gas-phase CH4 activation by Co(CH2CHCH2)(CO)2 through oxidative addition to yield CoH(CH2CHCH2)(CH3)(CO)2 / ωB97X-D3(BJ) (remark: a species has a lower, rearranged form; the path may end in a higher isomer of the product) / Hirshfeld charge on Co in the product 0.03 e